Simulation summary

tetragonal BeCu2PbTe4 (space group I-4, #82); rSCAN; density of states within about 0.2 eV of the Fermi level 0.251 states/eV per atom
tetragonal LaIrSiO (space group P4/nmm, #129); r²SCAN; density of states within about 0.2 eV of the Fermi level 0.145 states/eV per atom